[LDA on rescaled PBEsol geometries] MoSi2, step along [3-31] on the (110) surface, C11b structure, unreconstructed, one layer high (remark: the same calculation in r2SCAN+rVV10 missed its lab check; not converged with the slab's thickness or the k-mesh): step energy ratio β/β_[1-10] (per unit length) = 4.14